compound; symmetry; case; method; remark; activation energy for vacancy-mediated diffusion at equilibrium, referenced to the most stable site [eV]
Mo; Im-3m; K impurity; PBEsol on r²SCAN geometries; the same calculation in r2SCAN missed its lab check on differences between solutes; 3.83
Hf; P6_3/mmc; Sc impurity; optB86b-vdW on r²SCAN geometries; the same calculation in r2SCAN missed its lab check on differences between solutes; 3.28
Os; P6_3/mmc; Na impurity; RPBE on r²SCAN geometries; the same calculation in r2SCAN missed its lab check on differences between solutes; 5.41
Ti; P6_3/mmc; Hf impurity; r2SCAN; "this method missed its lab check on differences between solutes; this route is in doubt"; 2.74
W; Pm-3n; Os impurity; PBEsol on r²SCAN geometries; the same calculation in r2SCAN missed its lab check on differences between solutes; 7.03